r2SCAN run on La6Pt5Au (space group C2/m) finished: states at the Fermi level = 0.51 per eV per atom
r2SCAN run on PdAu2Ga3 (space group Pmc21) finished: states at the Fermi level = 0.21 per eV per atom